Computed values

When beta-V2O5 (10-2) (outermost layer a half layer of O, subsurface O (out of VO), O, V, V (out of VO), a half layer of O and O) is calculated with r2SCAN+rVV10, the specific surface energy is 0.40 J m-2.
When Ca4 N4 Si1 (10-1) in P2_1/c (outermost layer Ca, subsurface Ca and 2 N) is calculated with r2SCAN, the specific surface energy is 1.38 J m-2.
When Ag1 F6 Ir1 (11-20) in R-3 (outermost layer F, subsurface F) is calculated with r2SCAN, the specific surface energy is 0.22 J m-2.
We ran r2SCAN+rVV10 on Ag2 Se1 Sn1 Te2 (100) in Cmc2_1 (outermost layer Te, subsurface Ag) and found that its specific surface energy is 0.25 J m-2.
When Ba1 Pd3 Sn2 (10-10) in P6mm (outermost layer a half layer of BaPd, subsurface Sn) is calculated with r2SCAN, the specific surface energy is 0.68 J m-2.
We ran r2SCAN+rVV10 on Cs2 H4 Pd1 (201) in P4_2/mnm (outermost layer H, subsurface a half layer of Cs, H and Pd) and found that its specific surface energy is 0.22 J m-2.
When the (10-10) surface of TaZn2 in P63/mmc (ending in half a plane of Zn over 2 Zn and Ta2Zn) is calculated with r2SCAN, the specific surface energy is 2.13 J m-2.
When the (102) surface of CuAlTe2 in I-42d (ending in CuAlTe2 over CuAlTe2) is calculated with r2SCAN+rVV10, the specific surface energy is 0.57 J m-2.
When the (100) surface of baddeleyite-type TiO2 in P21/c (ending in O over Ti) is calculated with r2SCAN, the specific surface energy is 1.33 J m-2. In the lab, TiO2 (rutile, P42/mnm) shows a mean surface energy of 2.2 J/m² (calorimetry).
When AlB2-type MnB2 (0001) (outermost layer a half layer of Mn, subsurface 2 B) is calculated with r2SCAN, the specific surface energy is 2.09 J m-2.
We ran r2SCAN+U on the (100) surface of Ca3MnFe2O8 in P21 (ending in 2 O over O) and found that its specific surface energy is 1.42 J m-2.
We ran r2SCAN on L12 Ag3In (110) (outermost layer a half layer of Ag, subsurface AgIn) and found that its specific surface energy is 0.87 J m-2.
We ran r2SCAN on Ca2 Si3 Zn1 (111) in Fmmm (outermost layer 2 Si, subsurface 2 Ca) and found that its specific surface energy is 0.77 J m-2.
We ran r2SCAN+rVV10 on Bi2 S2 Se1 (101) in Immm (outermost layer a half layer of Se, subsurface S) and found that its specific surface energy is 0.46 J m-2.
When the (100) surface of alpha-BaZn2As2 in Pnma (ending in half a plane of Ba over As, Zn, Zn, As, As, Zn, Zn, As, 2 Ba and As) is calculated with r2SCAN, the specific surface energy is 0.75 J m-2.
We ran r2SCAN+U on KNiGa2(PO4)3·2H2O (20-1) in C2/c (outermost layer O, subsurface O, O and O) and found that its specific surface energy is 0.51 J m-2.
When Cr1 O1 (111) in Cccm (outermost layer O, subsurface 2 Cr) is calculated with r2SCAN+U, the specific surface energy is 1.30 J m-2.
We ran r2SCAN on Pt4 Zr3 (11-20) in R-3 (outermost layer a half layer of Pt, subsurface Zr) and found that its specific surface energy is 1.65 J m-2.
When vacancy-ordered double perovskite Rb2PdCl6 (110) in Fm-3m (outermost layer 2 Cl, subsurface Rb2PdCl2) is calculated with r2SCAN+rVV10, the specific surface energy is 0.24 J m-2.
We ran r2SCAN+U on Fe1 In3 O10 Ti2 (100) in P2_1 (outermost layer O, subsurface O and 2 O) and found that its specific surface energy is 1.21 J m-2.
We ran r2SCAN on Ca4 N4 Ti1 (001) in P-1 (outermost layer Ca, subsurface CaN) and found that its specific surface energy is 1.47 J m-2.
When F1 Fe1 O3 Te1 (001) in P2_1/c (outermost layer O, subsurface Te) is calculated with r2SCAN+U, the specific surface energy is 0.64 J m-2.
We ran r2SCAN on Ag1 La3 Zn2 (001) in P4/mmm (outermost layer a half layer of Ag, subsurface La) and found that its specific surface energy is 0.97 J m-2.
When CaF2-type CoSi2 (111) (outermost layer Si, subsurface Co) is calculated with r2SCAN, the specific surface energy is 1.67 J m-2.
We ran r2SCAN on C15 YCo2 (100) (outermost layer a half layer of Co, subsurface Y) and found that its specific surface energy is 1.54 J m-2.
When Ni3 P1 (001) in Cmcm (outermost layer Ni, subsurface NiP) is calculated with r2SCAN, the specific surface energy is 2.13 J m-2.
When Bi2 Ir1 (100) in P2_1/c (outermost layer Bi, subsurface Ir) is calculated with r2SCAN+rVV10, the specific surface energy is 1.06 J m-2.
We ran r2SCAN on the (001) surface of TmPt2Si2 in I4/mmm (ending in half a plane of Tm over Si) and found that its specific surface energy is 1.74 J m-2.
When Ge3 Ni1 Y1 (131) in Cmmm (outermost layer NiGe3, subsurface 2 Y) is calculated with r2SCAN, the specific surface energy is 1.07 J m-2.
When the (110) surface of NiGa2O4 in Imma (ending in half a plane of Ga over NiGaO4) is calculated with r2SCAN+U, the specific surface energy is 1.61 J m-2.
When the (10-1) surface of Sr2PtHfO6 in P21/c (ending in 2 O over O) is calculated with r2SCAN, the specific surface energy is 1.69 J m-2.
We ran r2SCAN on Cr3Si-type V3Ge (100) (outermost layer a half layer of V, subsurface V2Ge) and found that its specific surface energy is 2.35 J m-2.